Calculated properties

We ran PET-OMat-S (machine-learned potential) on GeTi$_3$C$_3$Sn (P3m1) (remark: doubtful: it includes the strain energy of another functional's geometry) and found that its formation energy per atom is -0.05 eV atom⁻¹.
When L12 FePt$_3$ is calculated with CHGNet 0.3.0 (machine-learned potential) (remark: not the ground state), the minimum optical phonon frequency ω$_{min}$ at the Γ point (imaginary modes negative) is 75.11 1/cm.
We ran DFT-LDA on a 2D slab of SnMoSe$_4$ and found that its density of states within about 0.2 eV of the Fermi energy is 0.323 states/eV per atom.
When NbMoN$_2$ (R$\bar{3}$m) is calculated with PET-OMat-S (machine-learned potential) (remark: without LO-TO splitting), the maximum zone-center phonon frequency (no LO-TO splitting) is 518 1/cm.